First-principles data

With r2SCAN+rVV10, we obtain for wurtzite-type AlN with zinc substituted on 16.7% and titanium on 16.7% of the cation sites ((0001) film, in-plane biaxial strain +2%, a single quasi-random Al$_{32}$Zn$_8$Ti$_8$N$_{48}$ configuration) (remark: not checked against measurements) a lattice constant a of 3.227 Å and a lattice constant c of 4.940 Å.